According to GGA-PBEsol, Cd3LiTlO4 (Cm) (remark: doubtful) has a hole mass (harmonic mean over directions) of 1.012 m_e.

According to HSE06+D3(BJ), MoWSe4 (P-6m2) has a formation energy of -0.70 eV/atom.